First-principles data

| Compound | Space group | Functional | Remark | Highest phonon wavenumber at q = 0 (without LO–TO splitting) [cm^-1] |
|---|---|---|---|---|
| Ge3Si3N8 | #166 | PBEsol | without LO-TO splitting | 899 |